Computed values

DFT-HSE06 predicts that the tetragonal Pd2BaP4(1 0 0) surface (space group I4/mmm) (13.6 Å film) has a density of states within about 0.2 eV of the Fermi level of 0.127 states/eV per atom.
PET-OMat-S (machine-learned potential) gives tetragonal AlCd2AgS4 (space group I-42m) a shear modulus (Hill average) of 18.09 GPa, a Young's modulus (Hill average) of 49.08 GPa, an elastic constant C11 of 72.21 GPa, an elastic constant C12 of 48.82 GPa, an elastic constant C13 of 50.21 GPa and an elastic constant C33 of 69.57 GPa.
DFT-PBEsol predicts that tetragonal Ni6GeTe2 (space group I4mm) has a bulk modulus of 135 GPa.
r2SCAN+rVV10 predicts that monoclinic Bi2PbTe2Se2 (space group P2/m) has a density of 7.669 g/cm³, a mean distance to the nearest neighbour of 3.003 Å, a lattice constant a of 7.445 Å, a lattice constant b of 4.327 Å, a lattice constant c of 14.24 Å and a β of the conventional cell of 101.4 °.
r2SCAN+D3(BJ) predicts that a neutral Nb interstitial in NbSeBr3 (space group P2/c) (40-atom cell) has a net spin moment of the cell of 1 μB and a largest spin moment on one atom of 0.967 μB.
PET-OMat-S (machine-learned potential) gives tetragonal Ni2Ac4Mg2O11N (space group P4/mmm) (middle pair) (remark: doubtful: the cell's symmetry or starting geometry may have kept it from a lower structure) an interaction energy of the pair (negative for attraction) of 0.178 eV.
optPBE-vdW gives the tetragonal Sc3Y4(1 0 1) surface (space group I4/mmm) (10.2 Å film) a work function of 3.29 eV.
DFT-HSE06 gives hexagonal GaSc4N3 (space group P63/mmc) a density of states within about 0.4 eV of the Fermi level of 0.175 states/eV per atom.
MACE-MPA-0 (machine-learned potential) predicts that the hexagonal IrMn5(10-10) surface (space group P-62m) (7.6 Å film) has a surface energy of 2.55 J/m².
DFT-PBEsol gives the point defect Mo_Ta in WC-type tantalum nitride (1 in 18) a density of states within about 0.4 eV of the Fermi level of 0.084 states/eV per atom.
DFT-r2SCAN gives Sc substituting for Mo in MoN (space group P3m1) (1 in 18) a density of states within about 0.4 eV of the Fermi level of 0.514 states/eV per atom.
DFT-HSE06 predicts that TaNbRu6 (space group P4/mmm) has a volume of 14.3 Å³ per atom.